Calculated properties

interstitial nitrogen within the layer of free-standing single-layer 1T-SnSe₂ / rev-vdW-DF2 (remark: the same atoms are lower as another defect; such values missed their lab check) / ε(0/−1) − Ev: 0.55 eV / Ec − ε(0/−1): 0.16 eV / ε(0/-1) − E_vac: -5.63 eV
YAG (Al₅O₁₂Y₃) [Ia3̄d], N-on-O substitution (N_O) / hybrid DFT (HSE06) (remark: an unsure finite-size correction; the carriers may be the host's own; a charge may not be stable; the host's gap may be too narrow; not checked against measurements) / ε(+5/+4) − Ev: 0.44 eV / Ec − ε(+5/+4): 5.85 eV
adatom of Ti on the S face of free-standing Janus 2H-WSSe monolayer / hybrid DFT (HSE06) (remark: such values missed their lab check) / ε(+2/+1) − Ev: 0.39 eV / Ec − ε(+2/+1): 1.85 eV / ε(+2/+1) − E_vac: -5.42 eV / ε(+1/0) − Ev: 1.12 eV / Ec − ε(+1/0): 1.11 eV / ε(+1/0) − E_vac: -4.69 eV
Nb_Mo+V_Te defect complex in free-standing 2H-MoTe₂ single layer / r2SCAN+rVV10 (remark: the carrier is lower when delocalised; such values missed their lab check) / ε(+1/0) − Ev: -0.25 eV / Ec − ε(+1/0): 1.42 eV / ε(+1/0) − E_vac: -5.32 eV
2H-MoS₂, Pb-on-Mo substitution (Pb_Mo) / r2SCAN+rVV10 with HSE06 band edges (remark: spin-orbit coupling matters here, and is left out) / ε(0/−1) − Ev: 0.46 eV / Ec − ε(0/−1): 1.02 eV / ε(−1/−2) − Ev: 0.96 eV / Ec − ε(−1/−2): 0.52 eV
interstitial S inside the layer in free-standing monolayer 1T-PtS2 / dielectric-dependent range-separated hybrid r2SCAN (remark: the same atoms are lower as another defect; such values missed their lab check) / ε(0/−1) − Ev: 2.32 eV / Ec − ε(0/−1): 0.84 eV / ε(0/-1) − E_vac: -4.94 eV
anatase (O₂Ti), Ni-on-Ti substitution (Ni_Ti) / G0W0@r2SCAN + r2SCAN relaxation energies (remark: less sure for a partly filled d or f shell; the host's gap is unsure; not converged with the cell's size; not checked against measurements) / ε(0/−1) − Ev: 1.55 eV
wurtzite AlN [P63mc], Cd on Al's site, net spin 2 μB at charge +1 and 1 μB at charge 0 / hybrid DFT (HSE06) / ε(+1/0) − Ev: 0.36 eV / Ec − ε(+1/0): 5.23 eV